Computed values

## SiO$_2$(101) surface (α-cristobalite) bearing 4.9 OH/nm² as single silanols, reaction O-H* + ZrCp(NMe2)3 → O-Zr(C5H5)(NMe2)2* + HNMe2 (first ligand exchange), surface cell area 1.63 nm²
rev-vdW-DF2//r2SCAN+rVV10 results
remark: r2SCAN+rVV10 missed its lab check on barriers; a barrierless path may exist; a higher saddle may lie on the way; the saddle covers only a later part of the step
forward barrier from the beginning of the reaction path: 0.28 eV
TS energy vs. separated reactants: -0.97 eV
reverse barrier height with respect to the products in their adsorbed state: 0.24 eV
overall barrier height, largest energy difference between any state and a later, higher one, counting desorption: 0.28 eV

## oxygen vacancy (V_O) close to the interface between amorphous HfO$_2$ and amorphous SiO$_2$, 0.8 Å into the amorphous SiO2 from interface 1, total charge +2, reaction: H in the O vacancy + H on a nearby anion → the vacancy + H2
DFT (r2SCAN) results
remark: one path at one site in one model; an end point may not be fully relaxed; may include a change elsewhere in the stack; more than one step, with one saddle converged; the path dips below its start; the reactants have a lower arrangement; not checked against measurements
forward reaction barrier: 0.29 eV

## beta-Ga2O3 (C2/m), Li on Ga's site next to interstitial H, charge +1, at a 4-fold site of Ga, Cs symmetry, atom: the defect's H, with 1 O as neighbours
DFT (r2SCAN) results
remark: further local modes may be missing
highest local vibrational mode (LVM) frequency with only this atom allowed to move: 3551 cm^-1
Einstein-oscillator wavenumber ν̃_E for one atom vibrating along its second-stiffest axis in an otherwise rigid lattice: 847 cm^-1
lowest principal Einstein frequency of the atom with the rest of the lattice held fixed: 685 cm^-1

## the gas-phase reaction Si(OCH3)3(CH2CH2CH3) + Si(CH3)(OSiH3)3 → Si(CH3)(OCH3)2(CH2CH2CH3) + Si(OCH3)(OSiH3)3, second reactant: a molecular model of a methyl; surface modeled: a low-k organosilicate
transition-state theory with Eckart tunneling on ωB97M-V//ωB97X-D3(BJ) results
remark: not checked against measurements
log10 of the per-collision reaction probability at 100 °C in the high-pressure limit: -38.1
log10 of the per-collision reaction probability at 200 °C in the high-pressure limit: -32.0
log10 of the per-collision reaction probability at 300 °C in the high-pressure limit: -28.0
log10 of the per-collision reaction probability at 400 °C in the high-pressure limit: -25.1

## a free-standing (110) film of 3 cation layers cut from α-PbO2-type (Pbcn) TiO2, indexed on a 4.5 × 5.5 × 4.9 Å cell, bare
r2SCAN+rVV10 results
remark: not checked against measurements; these methods wrongly put other TiO2 phases below rutile
relative energy E$_{rel}$ (bulk P42/mnm rutile = 0): 461.9 meV per cation
relative energy of the corresponding bulk phase (bulk rutile, P42/mnm, taken as zero): -26.6 meV per cation

## InAl7N8 (Cm), interstitial As, an ordered alloy
hybrid DFT (HSE06) results
remark: a lower state may be missing; this method missed its lab check
lowest stable charge state q: -1 e

## MoSi2, (1 1 -1) surface, C11b structure, unreconstructed, vicinal to (110), second lowest-energy edge termination in PBEsol at midway chemical potentials, whose least coordinated atom is Si with 5 neighbours, stoichiometric
r2SCAN+rVV10 on rescaled PBEsol geometries results
remark: not checked against measurements
WF: 4.5 eV

## CH$_3$C(O)CHC(CH$_2$)O on Ru(10$\bar{1}$1)
RPBE//rev-vdW-DF2 results
remark: the same calculation in rev-vdW-DF2 missed its lab check
formation energy w.r.t. CH$_4$(g) + H$_2$O(g) + H$_2$(g): 5.76 eV